SnGeO₄ [No. 65]
functional: LDA
volume: 10.5 A^3/atom

Cu2Ga2Se3S [I4/mmm]
functional: r2SCAN
remark: doubtful: the cell and its end members may not have kept one structure
energy of mixing ΔE_mix (reference states: CuGaSe₂ and CuGaS₂, both in space group P4/mmm): 4.333 meV per atom

C15 ZrV2 [Fd-3m], neutral Zr-on-V antisite, 24-atom cell
functional: r2SCAN+rVV10
density of electronic states g(E) within roughly 0.4 eV on either side of the Fermi level: 1.683 states/eV per atom

Mg₃Au [No. 194], (0001) surface, 8.5 Å film
functional: PBEsol
density of electronic states g(E) within roughly 0.2 eV on either side of the Fermi level: 0.392 states/eV per atom

Fe₂Ni [No. 139], neutral vacant Fe site, 27-atom cell, Ni-rich
functional: PBE
formation energy: 1.83 eV

Pd, film, in (110) orientation,, about 8 Å thick
functional: PBE
E_vac − EF: 4.77 eV

Mo4Se7Te [Pm], neutral Mo vacancy (site 2 of 4), 24-atom cell
functional: PBE+D3(BJ)
average displacement of first-nearest-neighbor atoms away from the defect site: -0.079 Å
largest displacement of a host atom: 0.370 Å

rocksalt LiCl, neutral vacant Cl site, 32-atom cell, Li-rich
functional: r2SCAN
remark: doubtful: it includes the strain energy of another functional's geometry
formation energy: 0.87 eV

PAsO4 [Pnma], sheet, 1 layer
functional: LDA
ionisation energy: 8.96 eV

Fe3NiB2 [Fmm2], (110) surface, 3.5 Å film
functional: PBE
E_vac − EF: 4.23 eV

NaScHgCd [No. 99]
functional: LDA
remark: doubtful: it includes the strain energy of another functional's geometry
heat of formation: -0.27 eV/atom

MnFeSe2 [P-4m2]
functional: rev-vdW-DF2
heat of formation: -0.29 eV/atom

GaAl₂PAs₂ [No. 156], (112̄0) surface, 5.9 Å film
functional: PBE
CBM depth below vacuum: 5.02 eV

KAlTe₂ [No. 140], (1 0 1) surface, 10.7 Å film
functional: PBE+D3
CBM depth below vacuum: 2.84 eV

TiO₂-II, (0 1 0) surface, 5.5 Å film
functional: PBEsol
mean distance to the closest neighbouring atom: 1.831 Å
slab thickness between the outermost nuclei: 4.318 Å
shortest interatomic distance: 1.805 Å

Co2AlO4 [Fd-3m]
functional: PBEsol
max. atomic spin moment ms: 2.793 μB